Simulation summary

When Sn2SiSe3S (Cm) (Cm configuration, 33% heteroatomic pairs) is calculated with HSE06 hybrid DFT, the calculated energy gap is 0.98 eV.
When CaPO3 (R-3) is calculated with DFT (PBEsol), the hole conductivity effective mass (directional harmonic mean) is 1.022 m0, the G_VRH is 48.68 GPa, the aggregate Young's modulus Y (VRH) is 133.9 GPa, the elastic stiffness constant C11 is 276.4 GPa and the elastic stiffness constant C12 is 158.9 GPa.
When V2Pd3 (I4/mmm) is calculated with PET-MAD-S 1.6 (machine-learned potential), the enthalpy of formation is -0.22 eV per atom.
We ran DFT (PBEsol) on Ba2ZnAg3Sn4 (P-4m2) and found that its calculated energy gap is 0.00 eV.
We ran r2SCAN meta-GGA on Ti7Ni (I4/mmm) and found that its enthalpy of formation is 0.01 eV per atom.
We ran r2SCAN meta-GGA on SrAgSn (P-62m) and found that its elastic stiffness constant C33 is 81.84 GPa, its elastic stiffness constant C44 is 29.52 GPa, its Poisson's ratio νH in the Hill approximation is 0.272, its polycrystalline P-wave velocity is 3.525 km/s, its polycrystalline transverse sound velocity is 1.974 km/s and its elastic-constant Debye temperature TD is 218.4 K.
We ran HSE06 hybrid DFT on TlYbO2 (R-3m) and found that its density ρ is 10.56 g cm⁻³, its average distance from each atom to its closest neighbor is 2.406 Å, its a-axis length is 3.391 Å, its lattice parameter c is 19.40 Å and its mean Tl-site bond distance (CN = 6) is 2.902 Å.
We ran DFT (PBEsol) on Ta2VFe3 (R-3m) and found that its net magnetization is 0.35 μB per atom.
We ran rMS-RPBEl on ω-titanium and found that its avg. Fermi velocity vF is 2.103 10⁵ m/s.
We ran rev-vdW-DF2 on C6H16Cu2N2O12 (P-1) and found that its calculated minimum direct band gap is 0.474 eV.
We ran SevenNet-0 (machine-learned potential) on Zr3C (P6322) and found that its enthalpy of formation is -0.49 eV per atom.
We ran PET-MAD-S 1.6 (machine-learned potential) on In4PAsBiSb (Pm) and found that its lowest zone-centre optic mode frequency (negative when imaginary) is 25.61 1/cm.